[r²SCAN+rVV10] vacuum-separated HfO2 (001) slab containing 6 cation planes and constructed from the non-centrosymmetric orthorhombic structure (space group Pca2_1), 1 by 2 cell, polar axis c, positive face takes up 1 OH⁻ and negative face an equal number of H⁺ per 52 Å² cell (remark: not checked against measurements; sensitive to the arrangement of H): vacuum level at the polarization's positive face minus that at its negative face = 0.75 eV
[r²SCAN on HSE06 geometries] diamond cubic silicon, manganese interstitial (Mn_i), charge 0, spin 3/2, about C3v symmetry, nucleus: Si with 4 Si at 2.32 to 2.35 Å, 4.8 Å from the atom with the most spin (remark: the isotropic part lacks core polarization): isotropic ²⁹Si hyperfine coupling a = -9.18 MHz, axial ²⁹Si hyperfine coupling b (A∥ = a + 2b) = -1.22 MHz